Simulation summary

According to ωB97X-D3(BJ), gaseous Rh(OH)⁺ (quartet, cation of: hydroxorhodium) (remark: a ground state's spin is unsure) has a Rh-O internuclear distance of 1.866 angstrom.
According to ωB97X-D3(BJ), the reactant complex of the gas-phase protolysis Rh(acac)(cod) + CH3OH → Rh(CH3O)(cod) + Hacac (singlet; Hacac: acetylacetone (enol), acac: acetylacetonate, cod: 1,5-cyclooctadiene) has a distance between the Rh and O atoms whose bond is broken in the reaction of 2.05 angstrom, a Mayer bond order of the Rh–O bond broken in the reaction of 0.66, a distance between the H and O atoms whose bond is broken in the reaction of 0.97 angstrom, a Mayer bond order of the H–O bond broken in the reaction of 0.94, a d(Rh–O) for the bond formed by the reaction of 3.85 angstrom and a Mayer bond order (MBO) of the Rh–O bond created during the reaction of 0.00.
According to ωB97X-D3(BJ), gaseous Rh(OAc)3⁺ (doublet, cation of: tris(acetato)rhodium) has a center-to-ligand Rh-O separation of 1.993 angstrom, a smallest angle subtended at rhodium by two bonded oxygen atoms of 65 deg and a max. bond angle O-Rh-O of 167 deg.
At the ωB97X-D3(BJ) level, gaseous Rh(OAc)2⁻ (singlet, anion of: bis(acetato)rhodium) shows a center-to-ligand Rh-O separation of 2.147 angstrom, a smallest angle subtended at rhodium by two bonded oxygen atoms of 61 deg and a max. bond angle O-Rh-O of 180 deg.
At the ωB97X-D3(BJ) level, gaseous Rh(O2CH)2⁻ (singlet, anion of: bis(formato)rhodium) shows a center-to-ligand Rh-O separation of 2.179 angstrom, a smallest angle subtended at rhodium by two bonded oxygen atoms of 61 deg and a max. bond angle O-Rh-O of 180 deg.
According to ωB97X-D3(BJ), an intermediate of the gas-phase silylation Rh(hfac)(CO)2 + Si2H6 → Rh(SiH3)(CO)2 + SiH3OC(CF3)(CHC(CF3)(O)) (singlet, whose only reacting bonds are the old Rh-O and the new Rh-Si; hfac: hexafluoroacetylacetonate) has a distance between the Rh and O atoms whose bond is broken in the reaction of 2.08 angstrom, a Mayer bond order of the Rh–O bond broken in the reaction of 0.70, a bond length d_Si–Si of the cleaving bond of 3.05 angstrom, a Mayer bond order of the Si-Si bond cleaved in the reaction of 0.10, a d(Rh–Si) for the bond formed by the reaction of 2.33 angstrom and a Mayer bond order (MBO) of the Rh–Si bond created during the reaction of 0.90.
According to ωB97X-D3(BJ), the product complex of the gas-phase silylation Rh(acac)3 + SiH4 → Rh(SiH3)(acac)2 + Hacac (singlet; Hacac: acetylacetone (enol), acac: acetylacetonate) has a distance between the Rh and O atoms whose bond is broken in the reaction of 4.98 angstrom, a Mayer bond order of the Rh–O bond broken in the reaction of 0.00, a distance between the H and Si atoms whose bond is broken in the reaction of 4.06 angstrom, a Mayer bond order of the H–Si bond broken in the reaction of 0.00, a d(Rh–Si) for the bond formed by the reaction of 2.25 angstrom and a Mayer bond order (MBO) of the Rh–Si bond created during the reaction of 1.12.
At the ωB97X-D3(BJ) level, the gas-phase protolysis Rh(acac)(cod) + HCOOH → Rh(HCOO)(cod) + Hacac (Hacac: acetylacetone (enol), acac: acetylacetonate, cod: 1,5-cyclooctadiene) shows a bond length r(Rh–O) (reactant 1, reacting bond) of 2.05 angstrom, a Mayer bond order (MBO) of the reactive Rh–O bond in the first reactant of 0.70, a q(Rh) (Hirshfeld, reactant 1) of 0.34 e, an internuclear distance of the reacting H–O bond in the second reactant of 0.97 angstrom and a Mayer bond order of the reacting H-O bond in the second reactant of 0.95.
According to ωB97X-D3(BJ), gaseous Rh(OMe)⁺ (doublet, rearranged, cation of: methoxorhodium) has a Rh-O internuclear distance of 2.019 angstrom.
According to PBE0-D3(BJ), gaseous Rh(acac)3 (acac: acetylacetonate) has a d(Rh-O), central atom to ligand of 1.991 angstrom, an IAO partial charge of the central Rh atom of 1.23 e and a partial atomic charge of the central Rh by Bader partitioning of 1.53 e.
According to ωB97X-D3(BJ), the reactant complex of the gas-phase ligand exchange Rh(C2H4)2(acac) + AlH3 → RhH(C2H4)2 + AlH2(acac) (singlet; acac: acetylacetonate) has a distance between the Rh and O atoms whose bond is broken in the reaction of 2.15 angstrom, a Mayer bond order of the Rh–O bond broken in the reaction of 0.58, a distance between the Al and H atoms whose bond is broken in the reaction of 1.65 angstrom, a Mayer bond order of the Al–H bond broken in the reaction of 0.69, a d(Rh–H) for the bond formed by the reaction of 1.90 angstrom and a Mayer bond order (MBO) of the Rh–H bond created during the reaction of 0.27.
According to ωB97X-D3(BJ), the transition state of the gas-phase silylation Rh(hfac)(CO)2 + Si2H6 → Rh(SiH3)(CO)2 + SiH3OC(CF3)(CHC(CF3)(O)) (singlet path, step 2 of 2; hfac: hexafluoroacetylacetonate) has a distance between the Rh and O atoms whose bond is broken in the reaction of 2.09 angstrom, a Mayer bond order of the Rh–O bond broken in the reaction of 0.26, a bond length d_Si–Si of the cleaving bond of 2.99 angstrom, a Mayer bond order of the Si-Si bond cleaved in the reaction of 0.15, a d(Rh–Si) for the bond formed by the reaction of 2.35 angstrom and a Mayer bond order (MBO) of the Rh–Si bond created during the reaction of 0.81.